With PBE, we obtain for the (10-10) face of hexagonal zinc sulfide (film thickness 10.0 Å) an ionization energy of 6.0 eV. Measurements on ZnS (phase not stated) find an ionisation energy of 7.5 eV (photothreshold).